Calculated properties

At the r²SCAN level, Al$_2$ScGaIn$_2$N$_6$ in Cm, monoclinic (remark: doubtful: it includes the strain energy of another functional's geometry) shows a mixing energy relative to In$_2$GaAl$_3$N$_6$ and In$_2$GaSc$_3$N$_6$ in the P31m structure of -13.06 meV atom⁻¹.